Computed values

| Compound | System | Functional | Remark | Result |
|---|---|---|---|---|
| clean (110) facet of W | bis(cyclopentadienyl)dihydridomolybdenum adsorbed on a full inhibitor layer of aniline (bound by aniline → C6H6N* + ½ H2; 2.7 per nm²), supercell area of 1.48 nm² | r2SCAN+rVV10 | not checked against measurements | molecular adsorption energy (negative if bound) -0.91 eV |
| bare TiN(100) | reaction Ru(tmm)(CO)3 → Ru(tmm)(CO)2* + CO* (Ru(tmm)(CO)3 = tricarbonyl(trimethylenemethane)ruthenium) at a full inhibitor layer of pentanenitrile (bound by BuCN → C5H8N* + ½ H2; 2.8 per nm²), 1.78 nm² cell, gas at 10 Pa | transition-state theory on rev-vdW-DF2//r2SCAN+rVV10 | not checked against measurements; from a constrained structure, not a true saddle; with estimated vibrations | log10 of the reverse rate constant in s⁻¹ (250 °C) 3.5 |
| clean (0001) facet of Ru | reaction Ru(tmm)(CO)3 → C7H5O3Ru* + H* (by C-H scission; Ru(tmm)(CO)3 = tricarbonyl(trimethylenemethane)ruthenium) at a full inhibitor layer of 1,2-ethanedithiol (bound by ethanedithiol → C2H5S2* + ½ H2; 3.2 per nm²), A = 1.57 nm², P = 10 Pa | transition-state theory on rev-vdW-DF2//r2SCAN+rVV10 | not checked against measurements; with estimated vibrations | log10 of the rate constant of the reaction from the adsorbed state in s⁻¹ (250 °C) 2.3 |
| amorphous MoO3 with 4.1 OH per nm² (a model of molybdenum's native oxide) | reaction O-H* + Mo(MeCp)(CO)2(NO) → O-Mo(CO)2(NO)* + MeCpH (Mo(MeCp)(CO)2(NO) = dicarbonyl(methylcyclopentadienyl)(nitrosyl)molybdenum), 1.46 nm² cell, gas at 10 Pa | transition-state theory on HSE06-D3(BJ)//r2SCAN+rVV10 | r2SCAN+rVV10 missed its lab check on sticking probabilities; a higher saddle may lie on the way; a lower path may exist; a spin crossing wasn't calculated; one patch of a glass that a learned potential made; with estimated vibrations | log10 of the rate constant of the reaction from the adsorbed state in s⁻¹ (250 °C) 0.8 |